Compound	Case	Theory	Nearest surface Ir distance from adsorbate C [Å]	C-H bond length of the adsorbed species [Å]
CH3 on CO-precovered Ir(111) (3.9 CO/nm²)	supercell area of 1.03 nm²	rev-vdW-DF2	2.13	1.10